* non-crystalline SiO$_2$ with 4.1 surface OH groups per square nanometer, reaction O-H* + HfCl4 → O-HfCl3* + HCl, 1.45 nm² supercell, gas pressure 10 Pa: transition-state theory on rev-vdW-DF2//r2SCAN+rVV10 (remark: not checked against measurements; one patch of a glass that a learned potential made; the slab has a lower form) activation energy from the local Arrhenius slope for gaseous product desorption at 250 °C 0.32 eV, log10 of the rate coefficient for desorption of the gaseous product in s⁻¹ at 250 °C 12.6